According to HSE06, LaPt2Zn2 (P4/mmm) has a calculated band gap of 0.00 eV.
At the HSE12 level, magnesium metavanadate (P-31m) shows a calculated band gap of 3.42 eV.
According to LDA (VWN), FeV7 (I4/mmm) has a calculated band gap of 0.00 eV.
Experiment gives UAs (Fm-3m) a band gap of 0 eV (a metal, no gap). According to HSE03, UAs (Pm-3m) has a calculated band gap of 0.00 eV.